formula; space group; functional; result
Zr2TiIr3Bi3; No. 119; r2SCAN; "elastic shear modulus 58 GPa; Young modulus 154 GPa"
MgSn2As2; No. 166; vdW-DF-cx; calculated bandgap energy 0.00 eV